| compound | space group | case | theory | remark | result |
|---|---|---|---|---|---|
| Fr2AgBr6 | Fm-3m | - | r²SCAN | - | formation energy per atom -1.1 eV per atom |
| AgLaSrSe3 | No. 12 | +1.5% biaxial strain in the (010) plane | HSE06 | - | maximum first-shell bond length around silver 2.792 angstrom; strain along the (010) plane normal -0.915 % |
| Co2Ag3Ru | No. 156 | on the lattice of RuNi3Co2 | r²SCAN | - | N(E) within ~0.2 eV of E_F 0.665 states/eV per atom; spin polarization around the Fermi energy -24.73 %; maximum atom-resolved spin moment 1.727 Bohr magnetons |
| Sn4Ni5Co3 | No. 156 | - | SevenNet-l3i5 (machine-learned potential) | without LO-TO splitting | highest optical phonon frequency at Γ 238 cm^-1 |